DFT results

Calculations on ZnTl2F4 (No. 139) with DFT-LDA yield a formation energy of -2.1 eV/atom.
Calculations on BiSnIn2Au (11-20) (No. 156) (t_film = 6.8 Å) with TM yield a density of states within about 0.2 eV of the Fermi level of 0.395 states/eV per atom.
With r2SCAN meta-GGA, we obtain for Ti substituting for Mn (site 1 of 2) in Mn4AuC2As (P-6m2) (1 in 16) a density of states within about 0.4 eV of the Fermi level of 0.395 states/eV per atom, a spin polarisation near the Fermi level of -14.83 %, a net spin moment of the cell of 38.13 μB and a largest spin moment on one atom of 2.849 μB.
Calculations on neutral V_Pb (6-fold site) in Pb2AsI (No. 160) (28-site supercell) with HSE06 hybrid DFT yield a density of states within about 0.4 eV of the Fermi level of 0.231 states/eV per atom.
With DFT (PBEsol), we obtain for the (010) surface of Hf2N (Pnnm) (8.2 Å film) a computed band gap of 0.0 eV.
Calculations on Al2GaAsSb2 (1 0 0) (No. 119) (t_film = 4.2 Å) with TASK yield an ionization energy of 5.2 eV.
With DFT (PBEsol), we obtain for S_Sb (site 2 of 5) in ordered In0.5Ga0.5As0.375Sb0.625 (No. 25) (1 in every 10 substituted) (remark: doubtful) a substitution energy of -0.4 eV.
With HSE06 hybrid DFT, we obtain for neutral O_i in NiNb4P (No. 124) (24-site supercell, all Δμ = 0 relative to the elemental phases) (remark: doubtful: it includes the strain energy of another functional's geometry) a formation energy of -2.1 eV.